With PBEsol on HSE06 geometries, we obtain for Ga-site Pd in GaN (charge +1, spin 1, about C3v symmetry, nucleus: N with 3 Ga at 1.94 to 1.98 Å and 1 Pd at 2.06 Å, 2.06 Å from the atom with the most spin, mean of 3 alike) an isotropic part of the nitrogen-14 hyperfine tensor of 10.7 MHz, a ¹⁴N dipolar HFCC A_dip (A∥ = A_iso + 2A_dip) of 5.61 MHz, a C_Q(¹⁴N) of 1.37 MHz and a local spin population from Voronoi analysis of 0.291 electrons.
With hybrid DFT (HSE06), we obtain for Al-site Li next to Al-site B in AlN (charge -1, spin 1/2, about C1 symmetry, nucleus: N with 4 Al at 1.88 to 1.90 Å, 2.93 Å from the atom with the most spin) an isotropic part of the nitrogen-14 hyperfine tensor of 1.90 MHz, a ¹⁴N dipolar HFCC A_dip (A∥ = A_iso + 2A_dip) of 1.43 MHz, a C_Q(¹⁴N) of -0.11 MHz, an asymmetry parameter η of 0.79, a local spin population from Voronoi analysis of 0.023 electrons and a l = 0 projected spin population in the atom's PAW sphere of 0.001 electrons.
With PBEsol on HSE06 geometries, we obtain for Fe on B's site in BN (F-43m) (charge 0, spin 5/2, about Td symmetry, nucleus: N with 3 B at 1.53 Å and 1 Fe at 1.81 Å, 1.81 Å from the atom with the most spin, mean of 4 alike) an isotropic part of the nitrogen-14 hyperfine tensor of 1.01 MHz, a ¹⁴N dipolar HFCC A_dip (A∥ = A_iso + 2A_dip) of 1.80 MHz, a C_Q(¹⁴N) of -1.42 MHz and a local spin population from Voronoi analysis of 0.208 electrons.